formula & symmetry & case & method & remark & isotropic ¹⁷O hyperfine constant A$_{iso}$ [MHz] & anisotropic part b of the ¹⁷O hyperfine interaction (A∥ = a$_{iso}$ + 2b) [MHz] & net unpaired spin inside the atomic Voronoi polyhedron [electrons] \\
\hline
HfO$_{2}$ & Pca2$_{1}$ & O$_{i}$-Zr$_{Hf}$ pair, charge +1, spin 1/2, about C1 symmetry, nucleus: O with 1 O at 1.31 Å, 1 Hf at 2.14 Å and 1 Zr at 2.20 Å, part of the defect and with the most spin & DD-PBE0 on HSE06 geometries & this charge is never the stable one; the electron may be partly the host's own & -39.7 & -87.7 & 0.482 \\